Calculated properties

When the reaction [C2H3O2]* + Zr(NMe2)4 → NMe2* + [C2H3O2]Zr(NMe2)3 (Zr(NMe2)4 = tetrakis(dimethylamido)zirconium) at a full inhibitor layer of acetic acid (bound by AcOH + OH* → C2H3O2* + H2O; 3.4 per nm²), less one molecule per cell, on OH-terminated amorphous SiO₂ (4.1 OH nm⁻²) (1.45 nm² supercell) is calculated with r2SCAN+rVV10 (remark: not checked against measurements; an unconfirmed saddle; one patch of a glass that a learned potential made; the slab has a lower form), the apparent activation energy relative to the separated reactants is -0.73 eV and the activation barrier from the adsorbed state is 0.28 eV.
We ran r2SCAN+rVV10 on the reaction [CH3S]* + HfCl4 → Cl* + [CH3S]HfCl3 at a full inhibitor layer of methanethiol (bound by MeSH → CH3S* + ½ H2; 6.3 per nm²) on clean Ru(0001) surface (1.57 nm² supercell) (remark: not checked against measurements; a higher saddle may lie on the way; from a constrained structure, not a true saddle) and found that its apparent activation energy relative to the separated reactants is -0.60 eV and its activation barrier from the adsorbed state is 0.63 eV.